A defect pair of germanium at the lanthanum position and nitrogen at the oxygen position in A-type lanthanum(III) oxide (charge +1, spin 1/2, on the O site with 4 La at a mean 2.39 Å, about C1 symmetry, nucleus: La with 6 O at 2.36 to 2.69 Å and 1 N at 2.73 Å, 2.73 Å from the atom with the most spin) was studied in DD-PBE0 on HSE06 geometries (remark: this charge is never the stable one; the isotropic part lacks core polarization), where its isotropic HFCC for lanthanum-139 equals 39.2 MHz and its lanthanum-139 axial hyperfine parameter b (with A∥ = a + 2b) equals 15.5 MHz.